DFT results

CH3C(O)2CHC(CH2)O* dissociation to CH3C(O)2CHC(CH)O* + H* at the (110) surface of molybdenum | optB88-vdW//rev-vdW-DF2 (remark: the same calculation in rev-vdW-DF2 missed its lab check) | activation barrier from the adsorbed reactant: 0.79 eV